* Ta$_{2}$Y$_{2}$C$_{3}$ (#12), (001) facet, 16.3 Å film: r2SCAN work function 3.9 eV
* Mo$_{2}$Nb$_{6}$Ta (#12): r2SCAN volume per atom 17 A^3/atom